First-principles data

double perovskite Cs2LiLuCl6 / r²SCAN / volume 28.2 Å^3/atom